Simulation summary

compound & symmetry & system & method & surface energy γ [J/m2] \\
\hline
SnCdCs2Te4 & Fddd & (011)-oriented surface & r2SCAN+rVV10 & 0.18 \\
NiLi2Si & P4_2/mmc & (112)-oriented surface, no spin & r2SCAN meta-GGA & 0.86 \\
BiLa3O7 & Cmcm & (101)-oriented surface & r2SCAN meta-GGA & 0.81 \\
KLiLu2O4 & R3m & (0001) surface & r2SCAN meta-GGA & 0.70 \\
MoTc4Si3 & I4/mcm & (110) surface & r2SCAN meta-GGA & 2.33 \\
Tc3GaAl2Si3 & Pmmn & (012) surface & r2SCAN meta-GGA & 2.18 \\
LaHoTi2O5S2 & I4mm & (001) surface & r2SCAN meta-GGA & 0.32 \\
Al5Hf2Si & P-4m2 & (101)-oriented surface & r2SCAN meta-GGA & 1.68 \\